| Compound | Case | Theory | Remark | ΔE of ligand uptake [eV] |
|---|---|---|---|---|
| GaF3(01-12) at its fivefold site | reaction Ga* + F* + C2H6(g) → Ga(C2H5)* + HF(g) at a top Ga atom (originally bonded to 5 F), 2.01 nm² cell | RPBE//r2SCAN+rVV10 | not checked against measurements; a state may be metastable | 1.79 |